Calculated properties

PBEsol run on Cs2NaAlCl6 (Fm-3m, No. 225) finished: calculated minimum direct energy gap = 4.108 eV
PBE run on Sc3B5N8 (C2, No. 5), keeping the Al3B5N8 lattice finished: calculated minimum direct energy gap = 2.583 eV